Simulation summary

According to r²SCAN, a Zn atom (bonded to 4 O; 3.42 Å from the defect) at an O vacancy (charge +2; the missing O was bonded to 2 Ga and 1 Zn; nearest metals Ga at 2.3 Å, Ga at 2.8 Å, Zn at 3.4 Å and In at 4.0 Å) in low-density amorphous InGaZnO4 (5.24 g/cm³) (remark: such values missed their lab check; a learned potential made the glass) has a C_Q(⁶⁷Zn) of 24.3 MHz and a quadrupole asymmetry parameter η of 0.41. According to HSE06 on r2SCAN geometries, a Zn atom (bonded to 4 O; 2.84 Å from the defect) at interstitial H (charge -1; as a hydroxyl; nearest metals Zn at 2.5 Å, Ga at 2.5 Å, In at 2.8 Å, Zn at 2.8 Å and In at 3.0 Å) in amorphous In-Ga-Zn oxide (In:Ga:Zn = 2:2:1) (remark: such values missed their lab check; a learned potential made the glass; metals trap two of the electrons, and in HSE06 such forms are almost never as stable as charge +1) has a C_Q(⁶⁷Zn) of 21.2 MHz. According to HSE06 on r2SCAN geometries, a Zn atom (bonded to 4 O; 3.25 Å from the defect) at interstitial H (charge -1; as H on metal; nearest metals Zn at 1.6 Å, Ga at 2.6 Å, Zn at 2.6 Å, Zn at 3.0 Å and Ga at 3.1 Å) in amorphous GaZnO_x (Ga/Zn = 1/1) (remark: such values missed their lab check; a learned potential made the glass; usually not the lowest form at this charge) has a C_Q(⁶⁷Zn) of 17.1 MHz. At the r²SCAN level, a Zn atom (bonded to 4 O; 2.42 Å from the defect) at interstitial H (charge -1; as H on metal; nearest metals In at 1.9 Å, Zn at 1.9 Å, Zn at 2.4 Å, In at 2.5 Å and Ga at 3.2 Å) in amorphous mixed oxide of indium, gallium and zinc in the atomic proportions 5:1:6 (remark: such values missed their lab check; a learned potential made the glass; usually not the lowest form at this charge) shows a C_Q(⁶⁷Zn) of 11.1 MHz and a quadrupole asymmetry parameter η of 0.70.